{"compound": "Sc₃Rh₂Pt intermetallic", "space_group": "No. 123", "method": "r2SCAN+SOC", "average volume per atom [Å³ per atom]": 16.9}
{"compound": "Sc₆Ru₄FeCo intermetallic", "space_group": "No. 123", "system": "+1% uniaxial strain parallel to [100]", "method": "HSE06", "remark": "doubtful: the cell isn't fully relaxed", "average volume per atom [Å³ per atom]": 16.9}